HSE06//r²SCAN+rVV10 run on originally bare (11̄02) face of alpha-Al₂O₃ after uptake of 6.6 HF molecules per square nanometer, reaction HF(g) → HF(surface, split or whole), surface area of 1.22 nm² per cell (remark: not checked against measurements) finished: mean reaction energy (from zero up to this coverage) = -1.94 eV, mean reaction energy (from 4.1 per nm² up to this coverage) = -1.80 eV
rev-vdW-DF2//r²SCAN+rVV10 run on Rh(111) + 8.0 F/nm² (adsorbed on the bare surface), reaction HF(g) → F(surface) + 1/2 H2(g), surface area of 0.75 nm² per cell (remark: r2SCAN+rVV10 missed its lab check; r2SCAN+rVV10's magnetism here may be an artefact) finished: mean reaction energy (from zero up to this coverage) = 0.24 eV